{"formula": "tin(II) fluoride (SnF2)", "sg": "P42/mnm, tetragonal", "xc": "HSE06", "calculated band gap [eV]": 3.51}
{"formula": "IrRbCs2O6", "sg": "Fm-3m, cubic", "xc": "HSE06", "calculated band gap [eV]": 1.56}
{"formula": "Hf3Ir2CuAl3", "sg": "P-62m", "xc": "r2SCAN", "calculated band gap [eV]": 0.00}
{"formula": "lanthanum copper oxytelluride (LaCuOTe)", "sg": "P4/nmm, tetragonal", "xc": "GW (G0W0 from r2SCAN)", "calculated band gap [eV]": 2.43, "observed": "band gap = 2.4 eV (indirect)"}
{"formula": "HgCs2F4", "sg": "I4/mmm, tetragonal", "xc": "HSE06", "calculated band gap [eV]": 3.79}
{"formula": "FeCo2PtN", "sg": "P4/mmm", "xc": "r2SCAN", "calculated band gap [eV]": 0.00}
{"formula": "ScNa2SbSe4", "sg": "P2/m, monoclinic", "xc": "HSE06", "calculated band gap [eV]": 1.77}
{"formula": "Cd2OS", "sg": "I-42d, tetragonal", "xc": "HSE06", "calculated band gap [eV]": 1.32}
{"formula": "Ti2Ba2F11", "sg": "P3221, trigonal", "xc": "HSE06", "calculated band gap [eV]": 0.49}
{"formula": "SrYGa", "sg": "Pnma", "xc": "HSE06", "calculated band gap [eV]": 0.29}
{"formula": "MgK2GeTe4", "sg": "I-42m, tetragonal", "xc": "HSE06", "calculated band gap [eV]": 1.34}
{"formula": "Be2Si2As3P", "sg": "C2, monoclinic", "xc": "GW (G0W0 from r2SCAN)", "calculated band gap [eV]": 1.88}
{"formula": "PbSrTl2O6", "sg": "R3, rhombohedral", "xc": "HSE06", "calculated band gap [eV]": 0.99}
{"formula": "CoC4O4·4H2O", "sg": "C2/c, monoclinic", "xc": "HSE06", "calculated band gap [eV]": 3.41}
{"formula": "Rb2TiI4Br2", "sg": "C2/m", "xc": "HSE06", "calculated band gap [eV]": 1.90}
{"formula": "NpBeBaS4", "sg": "P21/m, monoclinic", "xc": "r2SCAN", "calculated band gap [eV]": 0.54}